Task: estimate the r²SCAN result for NaEu2AlP3 (sodium europium aluminum phosphide) (C2/m).
Answer: average volume per atom 22.7 Å³ per atom

Q: What does r2SCAN+rVV10 shifted to the HSE06 gap give for KYSnBr6 (potassium yttrium tin bromide) (P-31c)?
A: The n(0) is 1.92, the high-frequency dielectric constant ε_∞ is 3.70, the 589 nm refractive index is 2.00, the long-wavelength birefringence is 0.063, the birefringence at a wavelength of 589 nm is 0.079 and the constringence is 17.